We ran r2SCAN on r2SCAN+rVV10 geometries on a surface Zn atom (bonded to O and 2 F, and to O of the adsorbate; 0.9 Å below the adsorbate-free surface's top heavy atom) beside intact adsorbed MeOH on fluorinated wurtzite ZnO(10-10) with 11.9 F per nm² (at a coverage of 0.75/nm²) (remark: the surface is metastable, as it has a lower form) and found that its Bader charge of Zn (ground state) is 1.41 e and its Bader charge of Zn (with the core hole, counting its charge) is 2.02 e.